DFT results

orthorhombic PdNiSi2 (space group Pmc2_1, orthorhombic), (010) surface plane, slab thickness = 11.9 Å | DFT (PBE) | vacuum work function 4.3 eV
Bi3SbSeTe5 (space group P1), Pb substituting for Sb, 1 in 4 | rVV10 | calculated gap between the highest occupied and lowest unoccupied levels 0.000 eV
tetragonal Ga4NP3 (space group P-4m2, tetragonal), neutral v(P) (site 1 of 2), 32 atoms per supercell, pure elements as reference | r2SCAN meta-GGA | formation energy 3.4 eV
InGaSSe, Cd substituting for In in a sheet, 1 in 9 | PBE+D3 (remark: doubtful) | vacuum work function 6.2 eV